ωB97M-V//ωB97X-D3(BJ) run on the gas-phase dissociation Co(MeCp)(CO)⁺ → Co(MeCp)⁺ + CO (remark: not checked against measurements; a ground state's spin is unsure) finished: E_diss at 0 K = 1.31 eV
ωB97M-V//ωB97X-D3(BJ) run on gas-phase dissociation HfCp2(OH)2⁺ → HfCp(OH)2 + Cp⁺ (remark: not checked against measurements) finished: E_diss at 0 K = 4.28 eV
ωB97M-V//ωB97X-D3(BJ) run on gas-phase dissociation Cu(CO)2⁻ → Cu(CO)⁻ (as loosely held pieces) + CO (remark: not checked against measurements; a ground state's spin is unsure) finished: E_diss at 0 K = 0.84 eV
ωB97M-V//ωB97X-D3(BJ) run on gas-phase dissociation FeMe2⁺ → FeMe + CH3⁺ (remark: not checked against measurements) finished: E_diss at 0 K = 4.32 eV
ωB97M-V//ωB97X-D3(BJ) run on gas-phase dissociation SbH2Ph⁻ → SbHPh + H⁻ (remark: not checked against measurements; the ion is at best metastable) finished: E_diss at 0 K = 1.56 eV
ωB97M-V//ωB97X-D3(BJ) run on gas-phase dissociation Si(OMe)(OEt)⁺ → Si(OEt)⁺ + OCH3 (remark: not checked against measurements) finished: E_diss at 0 K = 2.21 eV
ωB97M-V//ωB97X-D3(BJ) run on gas-phase dissociation MoCl(PMe3)⁻ → Mo(PMe3) + Cl⁻ (remark: not checked against measurements; a ground state's spin is unsure) finished: E_diss at 0 K = 1.94 eV
ωB97M-V//ωB97X-D3(BJ) run on gas-phase dissociation AlMe2(nBu)⁺ → AlMe(nBu) + CH3⁺ (remark: not checked against measurements) finished: E_diss at 0 K = 5.27 eV